{"compound": "a-Ga2O3", "system": "H atom (neighbours Ga at 1.56 Å (which has 2 O); nearest O at 2.41 and 2.59 Å) at an O vacancy holding one H (charge 0; as H on metal; the missing O was bonded to 3 Ga; nearest metals Ga at 1.1 Å, Ga at 1.8 Å, Ga at 3.0 Å, Ga at 3.5 Å and Ga at 3.7 Å)", "method": "HSE06 on r2SCAN geometries", "remark": "a learned potential made the glass; this form is never the stable one in HSE06", "N_s↑ − N_s↓ in the atom's PAW sphere [electrons]": 0.077}